DFT results

When a (010) film of Y2Ni2Sn (about 11 Å thick, with Au for the outermost Ni) is calculated with HSE, the WF is 4.1 eV.
We ran GGA-PBEsol on the neutral point defect V_Ag (next to 9 Ag and 3 Au) in Au3Ag7Al (space group No. 143) (33-atom cell, from the pure elements) and found that its energy of formation is 0.8 eV.
We ran r2SCAN+SOC on the point defect Sn_In (5-fold site) in In3GeO6 (space group No. 36) (1 in 12) and found that its density of states within about 0.4 eV of the Fermi energy is 0.085 states/eV per atom.
When SrSnO3(110) surface (space group No. 63) (12.2 Å film) is calculated with SevenNet-l3i5 (machine-learned potential), the surface formation energy is 0.9 J m-2.